First-principles data

Within HSE06, ErYCBr2 (space group No. 156) (remark: 4f levels left out) is found to have a theoretical minimum direct band gap of 1.65 eV. Within r²SCAN, Sr2AgIn5 (space group No. 63) is found to have a volume of 28 Å3/atom. LaZn2Sn2 (space group No. 63) was studied in r²SCAN, where its spectral position of the reflectivity minimum equals 410 nm and its reflectance at the dip minimum equals 57 %. Within r²SCAN, CrSn3(PO4)6 (space group No. 146) is found to have a ΔE(VB1–VB2) of 0.00 eV. Within r²SCAN, Bi4Sb2S9 (space group C2/c) is found to have a r2SCAN gap without SOC of 1.52 eV. Within r2SCAN+rVV10, Ba2AgAs3 (space group Fmmm) is found to have a heat of formation of -0.9 eV/atom. Within r²SCAN, SmRh4B4 (space group No. 137) is found to have an interband ε2 at 3 eV of 15 and an interband ε2 at 5 eV of 9.3. Sr3Pd6In2 (space group No. 229) was studied in r²SCAN, where its shortest Pd–In distance equals 2.72 Å and its shortest Sr–Pd distance equals 3.10 Å.